Computed values

| Formula | Space group | System | Method | Remark | Result |
|---|---|---|---|---|---|
| karelianite (V2O3) | - | - | PBEsol+DMFT | - | largest lasting magnetic moment of any d shell in the paramagnetic regime 1.602 μ_B; largest instantaneous d-shell magnetic moment 2.053 μ_B |
| tetragonal Ba2CuWO6 | I4/mmm | N-on-O substitution (5-fold site), site fraction 1/24 | DFT-PBEsol | doubtful | substitution energy E_sub 4.4 eV |
| tetragonal La2IrRhP2O2 | P-4m2 | neutral O-site vacancy (site 2 of 2), 32-atom supercell, elemental reference states | BEEF-vdW | doubtful: it includes the strain energy of another functional's geometry | defect formation enthalpy ΔH_f 5.3 eV |
| monoclinic ordered Ta1.5Nb0.5NiSi2 | Cm | - | DFT-r2SCAN | - | formation energy per atom -0.7 eV atom⁻¹ |
| orthorhombic ordered Mg0.25Hg0.75Se0.5Te0.5 | Cmm2 | neutral Hg-on-Mg antisite, supercell of 32 atoms | HISS+SOC | - | theoretical largest gap near E_F 0.529 eV; theoretical gap between the highest occupied and lowest unoccupied levels 0.529 eV |
| TaIr2Ga | - | (100) surface slab, ~8 Å thick ({110} of the parent tetragonal lattice), outermost Ga replaced by In | HLE17 | doubtful | DOS within ~0.2 eV of E_F 0.662 states/eV per atom |
| hexagonal Mg3ZnAl3 | P63/m | - | r²SCAN+SOC | doubtful | DOS within ~0.4 eV of E_F 0.350 states/eV per atom |
| hexagonal Nb2Cu3Al | P63/mmc | - | DFT-r2SCAN | - | net magnetic moment μ 0.3 μB/atom |